First-principles data

Q: What does HSE give for CaSn2Ge2O9 [C2]?
A: The mixing energy relative to CaGe4O9 and CaSn4O9 in the C2 structure is 51.20 meV per atom.